First-principles data

With LAK on r²SCAN geometries, we obtain for a Ga atom (neighbours O at 1.81, 1.83 and 1.96 Å; H at 1.68 Å; nearest metal Ga at 2.85 Å; 1.68 Å from the defect) at an O vacancy holding two H (charge +2; as one H on metal and a hydroxyl; the missing O was bonded to 2 Ga and 1 Zn; nearest metals Ga at 1.8 Å, Ga at 1.9 Å, Zn at 3.2 Å, Ga at 3.4 Å and Ga at 3.5 Å) in Ga-Zn-O in the amorphous phase (Ga:Zn at. ratio 2:1) (remark: such values missed their lab check; a learned potential made the glass) a ⁷¹Ga quadrupole coupling C_Q (eQV_zz/h) of -25.1 MHz and a quadrupolar asymmetry parameter η$_{Q}$ of 0.79. Calculations on a Ga atom (bonded to 4 O; 2.79 Å from the defect) at interstitial H (charge -1; as H on metal; nearest metals Ga at 1.6 Å, Ga at 2.3 Å, Ga at 2.8 Å, Ga at 2.9 Å and Zn at 3.0 Å) in Ga-Zn-O in the amorphous phase (Ga:Zn at. ratio 5:1) with LAK on r²SCAN geometries (remark: such values missed their lab check; a learned potential made the glass; usually not the lowest form at this charge) yield a ⁷¹Ga quadrupole coupling C_Q (eQV_zz/h) of 12.4 MHz. Calculations on a Ga atom (bonded to 5 O; 3.21 Å from the defect) at an O vacancy (charge +2; the missing O was bonded to 3 Ga; nearest metals Ga at 1.8 Å, Ga at 2.0 Å, Ga at 2.3 Å, Ga at 2.5 Å and Ga at 3.2 Å) in In-Ga-O in the amorphous phase (In:Ga at. ratio 1:5) with HSE06 on r²SCAN geometries (remark: such values missed their lab check; a learned potential made the glass; includes a lasting rearrangement of the glass) yield a ⁷¹Ga quadrupole coupling C_Q (eQV_zz/h) of 27.8 MHz. With r2SCAN, we obtain for a Ga atom (bonded to 4 O; 3.87 Å from the defect) at an O vacancy holding one H (charge +1; as H on metal; the missing O was bonded to 3 Ga; nearest metals Ga at 1.7 Å, Ga at 1.9 Å, Ga at 2.2 Å, In at 3.2 Å and Ga at 3.7 Å) in amorphous In-Ga oxide (In:Ga = 1:2) (remark: such values missed their lab check; a learned potential made the glass; includes a lasting rearrangement of the glass) a ⁷¹Ga quadrupole coupling C_Q (eQV_zz/h) of -17.0 MHz and a quadrupolar asymmetry parameter η$_{Q}$ of 0.43. Calculations on a Ga atom (bonded to 4 O at 1.84 to 1.90 Å) (the lower in coupling of 2 such) in amorphous-phase Ga$_{2}$O$_{3}$ (defect-free, melt-quenched sample 7) with LAK on r²SCAN geometries (remark: such values missed their lab check; a learned potential made the glass; the sign means little, as η is near 1) yield a ⁷¹Ga quadrupole coupling C_Q (eQV_zz/h) of -14.7 MHz.